Calculated properties

We ran r2SCAN+rVV10//rev-vdW-DF2 on the reaction Ru(Me-amd)2* + H* → Ru(Me-amd)* + HMe-amd* on Ru(10-11) (HMe-amd: N,N'-dimethylacetamidine, Me-amd: N,N'-dimethylacetamidinate) (remark: this method puts whole depositions too far uphill) and found that its reaction energy for separately adsorbed reactants and products is 0.55 eV. When the reaction [C4H12NSi]* + Ru(dmbd)(CO)3 → [C4H12NSi]Ru(dmbd)(CO)2* + CO (Ru(dmbd)(CO)3 = tricarbonyl(2,3-dimethylbutadiene)ruthenium) at a full inhibitor layer of bis(dimethylamino)dimethylsilane (bound by SiMe2(NMe2)2 + H* → SiC4H12N* + C2H7N; 2.1 per nm²), less one molecule per cell, on a-SiO2 (4.1 OH/nm²) (surface cell area 1.45 nm²) is calculated with r2SCAN+rVV10 (remark: not checked against measurements; one patch of a glass that a learned potential made; the reference layer relaxed to a lower form; the slab has a lower form), the ΔE_rxn (separated reactants → adsorbed products) is 0.77 eV and the ΔE, separated reactants → separated products is 0.97 eV. When scission of surface-bound CHCCCH2CHCO into surface-bound CHCH2CCCH and CO on Rh(211) is calculated with r2SCAN+rVV10//rev-vdW-DF2 (remark: not checked against measurements; the slab's lower magnetic state isn't used), the reaction energy for separately adsorbed reactants and products is -0.72 eV. When the reaction Ir(EtCp)(cod)* → Ir(cyclo[C(CHCH3)CHCHCHCH])(cod)* + H* on Si-terminated IrSi(011) (axes b < a < c) (cod: 1,5-cyclooctadiene) is calculated with optB88-vdW//rev-vdW-DF2 (remark: this method puts whole depositions too far uphill), the reaction energy for separately adsorbed reactants and products is -0.88 eV. We ran r2SCAN+rVV10//rev-vdW-DF2 on the reaction WHBr* → WBr* + H* on W(110) (remark: this method puts whole depositions too far uphill) and found that its reaction energy for separately adsorbed reactants and products is 0.09 eV. When the reaction imidazole → C3H3N2* + H* (by C-H scission) on pristine Cu(111) (surface cell area 0.88 nm²) is calculated with RPBE//r2SCAN+rVV10 (remark: not checked against measurements), the ΔE_rxn (separated reactants → adsorbed products) is 0.47 eV. We ran optB88-vdW//r2SCAN+rVV10 on the reaction OH* + BuPO3H2 → O2P(OH)Bu* + H2O (BuPO3H2 = butylphosphonic acid) on a-MoO3 with 4.1 OH/nm² (Mo native oxide model) (surface cell area 1.46 nm²) (remark: not checked against measurements; one patch of a glass that a learned potential made; the path is probably at a poor site) and found that its ΔE_rxn (separated reactants → adsorbed products) is -1.52 eV, its ΔE, separated reactants → separated products is -0.41 eV and its desorption energy of the gaseous by-product is 1.11 eV. We ran r2SCAN+rVV10//rev-vdW-DF2 on C2H4* → 2 CH2* on N/Ti-terminated TiN(100) (remark: not checked against measurements) and found that its reaction energy for separately adsorbed reactants and products is 1.89 eV.